Simulation summary

## Be₂Mg₂Se₃Te (space group R3m, rhombohedral)
GGA-PBEsol results
elastic constant C13: 32.55 GPa
elastic constant C33: 123.0 GPa
elastic constant C44: 3.03 GPa
Poisson's ratio (Hill average): 0.391

## F₂HfO₃Sr₂ (space group P4/nmm, tetragonal)
r²SCAN results
mean electronic relative permittivity: 3.021
long-wavelength refractive index (mean over directions): 1.738
birefringence (extraordinary less ordinary index): -0.056

## SnTe (space group P6₃/mmc, hexagonal)
MS1 results
calculated smallest direct gap: 0.339 eV
measured: SnTe (Fm-3m): band gap = 0.18 eV

## AgSn2Te3 (space group Immm), +3% uniaxial strain along [010], other dimensions held
DFT-LDA results
remark: without LO-TO splitting
highest zone-center phonon frequency: 122 cm⁻¹

## CrMn₂Mo₃V₆ (space group Cmmm, orthorhombic)
SevenNet-0 (machine-learned potential) results
highest zone-centre vibration of the computed cell: 260.5 cm⁻¹
energy of mixing from V2MoCr and V2MoMn in the P4/mmm structure: -2.672 meV/atom

## rock-salt NaBr (space group Fm-3m), -1% uniaxial strain along [110]
GGA-PBEsol results
lowest optical phonon at the zone centre (negative if imaginary): 136.5 cm⁻¹

## TaZr₂ (space group P6/mmm, hexagonal)
r²SCAN results
lowest optical phonon at the zone centre (negative if imaginary): 72.75 cm⁻¹

## AuAl (space group P-6m2)
HSE12s results
volume: 18.6 Å³ per atom